Simulation summary

formula, symmetry, case, functional, remark, result
Cu2ZnSnSe4, I-42m, "interstitial H, in the growth that favours it most", r2SCAN with HSE06 band edges, -, "E_f(q = +1, E_F = E_VBM) 1.19 eV; E_f(q = 0, E_F = E_VBM) 1.79 eV; E_f(q = -1, E_F = E_VBM) 2.74 eV"
Ba4Mo3O10, "C2/m, #12", -, r2SCAN+U, -, d_NN(Mo–O) 2.00 Å; d_NN(Ba–O) 2.67 Å
CuAu-ordered Ga0.5Al0.5As, "P-4m2, #115", cobalt incorporated on the gallium sublattice, r2SCAN with HSE06 band edges, -, (0/-1) charge transition level above the VBM 0.22 eV; (0/-1) charge transition level below the CBM 1.62 eV
hexagonal La2O3, P-3m1, Ge on La's site, PBE0, -, metastable (-1/-2) charge transition level above the VBM 5.19 eV; metastable (-2/-3) charge transition level above the VBM 4.59 eV
ordered CdSe0.25S0.75, "R3m, #160", "selenium-on-cadmium antisite, on the 3a site, fractional coordinates 0, 0, 0.5", r2SCAN+rVV10 with HSE06 band edges, further charges may be stable, "PL FWHM (300 K, electron capture, initial charge +1) 0.42 eV"
orthorhombic GdO3V, -, -, r2SCAN+U, -, total magnetic moment per atom 1.00 μ_B/atom
BrNU, "P4/nmm, #129", "(001)-oriented surface, Br-terminated, with U beneath", r2SCAN+rVV10, -, surface energy γ 0.21 J/m2
zinc blende InP, "F-43m, #216", "interstitial potassium (K_i) diffusion, 1+ charge state", r²SCAN, -, 3D migration energy barrier E_m 1.29 eV
ordered GeTe0.5Se0.5, "Pm, #6", "vacancy on the germanium sublattice, on the 1a site, fractional coordinates 0, 0, 0", HSE, -, (0/-1) charge transition level above the VBM 0.00 eV; (0/-1) charge transition level below the CBM 0.20 eV; (-1/-2) charge transition level above the VBM 0.00 eV; (-1/-2) charge transition level below the CBM 0.20 eV
BaO4Y2, "Pnma, #62", "neutral vacancy on the yttrium sublattice, Y-rich growth conditions, 4c site at fractional coordinates (0.07, 0.25, 0.39)", r²SCAN, -, formation enthalpy 12.84 eV
B4 OZn, -, native zinc interstitial next to copper incorporated on the zinc sublattice, HSE, -, μ_spin(q = +1) 0 μB
CdCsH5Rb2, "I4/mcm, #140", native cadmium interstitial, r2SCAN with HSE06 band edges, further charges may be stable, (+2/0) charge transition level above the VBM 1.84 eV; (+2/0) charge transition level below the CBM 1.95 eV; (0/-2) charge transition level above the VBM 3.21 eV; (0/-2) charge transition level below the CBM 0.58 eV
Ag2Al2Bi2Cl8S3, "P-62c, #190", "(0001)-oriented surface, Cl-terminated, with Al beneath", r2SCAN+rVV10, -, surface energy γ 0.14 J/m2
PbMgI4, C2/m, -, r2SCAN+rVV10, -, monolayer ionization potential 6.31 eV; monolayer electron affinity χ 3.20 eV; overall nucleus-to-nucleus thickness of the 2D sheet 3.61 Å; bulk layer spacing d 6.94 Å; closest atomic contact between neighboring layers 4.12 Å
O3Sb2, "Pccn, #56", "(100)-oriented surface, Sb-terminated, with O beneath, from the bulk band edges", r²SCAN, -, electron affinity (EA) 2.61 eV
KO2Sc, "R-3m, #166", magnesium incorporated on the scandium sublattice, r2SCAN with HSE06 band edges, further charges may be stable, "PL FWHM (300 K, electron capture, initial charge 0) 0.68 eV"